DFT results

| crystal | space group | system | functional | result |
|---|---|---|---|---|
| Na3InP2 | Ibam | -3% biaxial strain parallel to (001) | PET-OMat-S (machine-learned potential) | energy relative to the unstrained cell 5.809 meV/atom; mean in-plane stress, positive in tension -1.145 GPa |
| ordered Sn0.5Ge0.25Si0.25 | Pmm2 | - | optB88-vdW | density of states within about 0.2 eV of the Fermi level 0.068 states/eV per atom |